EAM (force field) run on D024 ZrPd₃ (0001) (No. 194), 20.7 Å slab finished: γ_surf = 1.58 J m⁻²
DFT-r2SCAN run on CrFeIr₂ intermetallic (No. 25), Mo at the Cr position, 1/8 substitution (remark: doubtful) finished: unit cell dimension a = 2.778 angstrom, b-axis lattice constant = 4.261 angstrom, lattice parameter c = 4.549 angstrom, average bond length at the dopant site (12 nearest neighbors) = 2.683 angstrom, change in average atomic volume = 8.016 %